FeCoGe2 (P21) / r²SCAN / ΔH$_{f}$ 0.04 eV per atom
Hg$_{4}$Se$_{3}$IF (P-43m, no. 215) / r2SCAN+rVV10 / ΔH$_{f}$ -0.45 eV per atom
Lu2RuO5 (P42/m), no spin / r²SCAN / ΔH$_{f}$ -2.77 eV per atom
VSCl (C2/m, no. 12) / r2SCAN+rVV10 / ΔH$_{f}$ -1.45 eV per atom
Li$_{3}$O (P-3m1, no. 164) / r²SCAN / ΔH$_{f}$ -1.47 eV per atom
Nb$_{2}$Fe$_{2}$La$_{3}$Sr$_{2}$P$_{2}$N$_{7}$ (I4/mmm, no. 139) / r²SCAN / ΔH$_{f}$ -1.27 eV per atom
VRhS$_{4}$ (C2/m, no. 12) / r2SCAN+rVV10 / ΔH$_{f}$ -0.71 eV per atom
GaGe3N5 (Pm), no spin / r²SCAN / ΔH$_{f}$ -0.23 eV per atom